| Crystal | Case | Method | Remark | Initial-state ΔBE(Zn 1s) vs. the Zn mean in the defect-free film [eV] | Change in the atom's initial-state Zn 1s binding energy on introducing the defect [eV] |
|---|---|---|---|---|---|
| amorphous In-Ga-Zn oxide (In:Ga:Zn = 1:2:1) | Zn atom (bonded to 3 O; to 4 O without the defect; 2.49 Å from the defect) at interstitial H (charge -1; as a hydroxyl; nearest metals Zn at 2.5 Å, Ga at 2.5 Å, Ga at 2.6 Å, Zn at 2.9 Å and Ga at 3.1 Å) | DFT (r2SCAN) | not checked against measurements; a learned potential made the glass; it may ionize in a larger cell; metals trap two of the electrons, and in HSE06 such forms are almost never as stable as charge +1; includes a lasting rearrangement of the glass; without the cell's charged background, about 0.2 eV higher per unit of positive charge; with the core hole its sign may differ | 0.38 | 0.06 |
| amorphous In-Ga-Zn oxide (In:Ga:Zn = 1:1:4) | Zn atom (bonded to 4 O; 3.24 Å from the defect) at an O vacancy holding two H (charge +2; as one H on metal and a hydroxyl; the missing O was bonded to 2 In and 2 Zn; nearest metals In at 1.9 Å, Zn at 2.1 Å, Zn at 2.2 Å, Ga at 3.1 Å and In at 3.2 Å) | DFT (r2SCAN) | not checked against measurements; a learned potential made the glass; without the cell's charged background, about 0.2 eV higher per unit of positive charge; with the core hole its sign may differ | 0.59 | 0.26 |
| amorphous ternary oxide containing gallium and zinc in a mole ratio of 1 to 2 | Zn atom (with a share of the trapped electrons; neighbours O at 1.94, 1.99 and 2.11 Å; nearest metal Ga at 2.40 Å; 1.74 Å from the defect) at an O vacancy with one H 3.8 Å away (charge -1; as H on metal; the missing O was bonded to 2 Ga and 1 Zn; the metals nearest to the vacant site are Zn at 1.7 Å, Ga at 1.8 Å, Zn at 2.1 Å, Zn at 2.4 Å and Zn at 2.8 Å) | DFT (r2SCAN) | not checked against measurements; a learned potential made the glass; metals trap two of the electrons, and in HSE06 such forms are almost never as stable as charge +1; without the cell's charged background, about 0.2 eV higher per unit of positive charge; with the core hole its sign may differ | 0.47 | 0.26 |
| amorphous InGaZnO4 of low density (5.53 g/cm³) | Zn atom (bonded to 4 O; to 5 O without the defect; 3.52 Å from the defect) at two interstitial H from a split H2 (charge 0; as one H on metal and a hydroxyl; the metals nearest to either H are Zn at 1.7 Å, Zn at 1.7 Å, Zn at 2.3 Å, Ga at 2.4 Å and Ga at 2.6 Å) | DFT (r2SCAN) | not checked against measurements; a learned potential made the glass; with the core hole its sign may differ | 0.06 | 0.06 |
| amorphous ternary oxide containing indium and zinc in a mole ratio of 1 to 5 | Zn atom (bonded to 4 O; 3.94 Å from the defect) at an O vacancy holding one H (charge -1; as H on metal; the missing O was bonded to 2 In and 2 Zn; nearest metals Zn at 1.8 Å, Zn at 2.0 Å, In at 2.3 Å, In at 2.7 Å and Zn at 3.4 Å) | DFT (r2SCAN) | not checked against measurements; a learned potential made the glass; it may ionize in a larger cell; metals trap two of the electrons, and in HSE06 such forms are almost never as stable as charge +1; without the cell's charged background, about 0.2 eV higher per unit of positive charge; with the core hole its sign may differ | -0.15 | -0.04 |
| amorphous ternary oxide containing indium and zinc in a mole ratio of 1 to 1 | Zn atom (bonded to 4 O; 3.70 Å from the defect) at interstitial H (charge +1; as a hydroxyl; nearest metals Zn at 2.3 Å, Zn at 2.3 Å, Zn at 2.6 Å, In at 2.6 Å and In at 2.8 Å) | DFT (r2SCAN) | not checked against measurements; a learned potential made the glass; without the cell's charged background, about 0.2 eV higher per unit of positive charge; with the core hole its sign may differ | 0.27 | 0.18 |
| amorphous InGaZnO_x (In/Ga/Zn molar ratio 1/3/6) | Zn atom (neighbours O at 1.94, 1.97 and 2.05 Å; H at 1.62 Å; nearest metal Ga at 3.10 Å; 1.62 Å from the defect) at an O vacancy with one H 3.6 Å away (charge -1; as H on metal; the missing O was bonded to 4 Zn; the metals nearest to the vacant site are Zn at 1.6 Å, In at 1.6 Å, Zn at 1.9 Å, Zn at 3.3 Å and Zn at 3.5 Å) | DFT (r2SCAN) | not checked against measurements; a learned potential made the glass; metals trap two of the electrons, and in HSE06 such forms are almost never as stable as charge +1; without the cell's charged background, about 0.2 eV higher per unit of positive charge; with the core hole its sign may differ | 0.17 | 0.38 |
| amorphous ternary oxide containing gallium and zinc in a mole ratio of 1 to 1 | Zn atom (bonded to 4 O; 3.42 Å from the defect) at interstitial H (charge -1; as H on metal; nearest metals Zn at 1.6 Å, Zn at 1.8 Å, Ga at 2.9 Å, Zn at 3.2 Å and Zn at 3.3 Å) | DFT (r2SCAN) | not checked against measurements; a learned potential made the glass; usually not the lowest form at this charge; without the cell's charged background, about 0.2 eV higher per unit of positive charge; with the core hole its sign may differ | 0.44 | 0.26 |
| amorphous ternary oxide containing indium and zinc in a mole ratio of 2 to 1 | Zn atom (neighbours O at 1.93, 1.99, 1.99 and 2.06 Å; nearest metal Zn at 2.92 Å; 2.44 Å from the defect) at interstitial H (charge +1; as a hydroxyl; nearest metals Zn at 2.4 Å, Zn at 2.6 Å, In at 2.7 Å, In at 2.9 Å and In at 2.9 Å) | DFT (r2SCAN) | not checked against measurements; a learned potential made the glass; without the cell's charged background, about 0.2 eV higher per unit of positive charge; with the core hole its sign may differ | 0.65 | 0.35 |
| amorphous ternary oxide containing indium and zinc in a mole ratio of 1 to 2 | Zn atom (bonded to 4 O; 2.46 Å from the defect) at an O vacancy holding one H (charge +1; as H on metal; the missing O was bonded to 4 Zn; nearest metals Zn at 1.9 Å, Zn at 1.9 Å, Zn at 2.0 Å, Zn at 2.5 Å and Zn at 3.5 Å) | DFT (r2SCAN) | not checked against measurements; a learned potential made the glass; without the cell's charged background, about 0.2 eV higher per unit of positive charge; with the core hole its sign may differ | 0.08 | 0.20 |
| amorphous ternary oxide containing gallium and zinc in a mole ratio of 1 to 5 | Zn atom (bonded to 4 O; 3.86 Å from the defect) at an O vacancy holding one H (charge +1; as H on metal; the missing O was bonded to 1 Ga and 2 Zn; nearest metals Zn at 1.7 Å, Zn at 1.9 Å, Ga at 2.4 Å, Zn at 2.8 Å and Zn at 2.8 Å) | DFT (r2SCAN) | not checked against measurements; a learned potential made the glass; without the cell's charged background, about 0.2 eV higher per unit of positive charge; with the core hole its sign may differ | -0.08 | 0.14 |
| amorphous InGaZnO_x (In/Ga/Zn molar ratio 2/3/1) | Zn atom (bonded to 4 O; 2.46 Å from the defect) at interstitial H (charge +1; as a hydroxyl; nearest metals Zn at 2.5 Å, Ga at 2.6 Å, In at 2.6 Å, In at 2.7 Å and In at 2.7 Å) | DFT (r2SCAN) | not checked against measurements; a learned potential made the glass; without the cell's charged background, about 0.2 eV higher per unit of positive charge; with the core hole its sign may differ | 0.35 | 0.14 |
| amorphous InGaZnO_x (In/Ga/Zn molar ratio 1/4/1) | Zn atom (bonded to 4 O; 3.86 Å from the defect) at an O vacancy (charge +2; the missing O was bonded to 1 In, 1 Ga and 1 Zn; nearest metals Ga at 2.4 Å, Zn at 2.6 Å, In at 2.6 Å, Ga at 2.8 Å and Ga at 2.9 Å) | DFT (r2SCAN) | not checked against measurements; a learned potential made the glass; without the cell's charged background, about 0.2 eV higher per unit of positive charge; with the core hole its sign may differ | 0.42 | 0.10 |
| amorphous ternary oxide containing gallium and zinc in a mole ratio of 2 to 1 | Zn atom (bonded to 4 O; 2.52 Å from the defect) at interstitial H (charge -1; as a hydroxyl; nearest metals Ga at 2.5 Å, Zn at 2.5 Å, Zn at 2.5 Å, Zn at 2.6 Å and Ga at 2.7 Å) | DFT (r2SCAN) | not checked against measurements; a learned potential made the glass; metals trap two of the electrons; includes a lasting rearrangement of the glass; without the cell's charged background, about 0.2 eV higher per unit of positive charge; with the core hole its sign may differ | 0.21 | 0.25 |